Simulation summary

According to DFT-r2SCAN, a LiHg3(0001) slab (No. 194) (d_slab = 9.6 Å) has a work function of 3.9 eV.